Calculated properties

amorphous HfO2 with 6.7 OH per 100 Å² of surface, HfCl4 adsorbed on a full inhibitor layer of butyl(dimethylamino)dimethylsilane (bound by SiMe2(nBu)(NMe2) + H* → SiC6H15* + C2H7N; 2.5 per nm²), at a gas pressure of 10 Pa, in a 1.19 nm² simulation cell by transition-state theory on rev-vdW-DF2//r2SCAN+rVV10 (remark: not checked against measurements; one patch of a glass that a learned potential made; with estimated vibrations) => log10(θ) at adsorption-desorption equilibrium for the intact molecule, 250 °C, reactions ignored -9.0
W(110) (clean surface), HfCl4 adsorbed on a full inhibitor layer of imidazole (bound by imidazole → C3H3N2* + ½ H2; 6.1 per nm²), at a gas pressure of 10 Pa, in a 1.48 nm² simulation cell by transition-state theory on rev-vdW-DF2//r2SCAN+rVV10 (remark: not checked against measurements; with estimated vibrations) => log10(θ) at adsorption-desorption equilibrium for the intact molecule, 250 °C, reactions ignored -6.0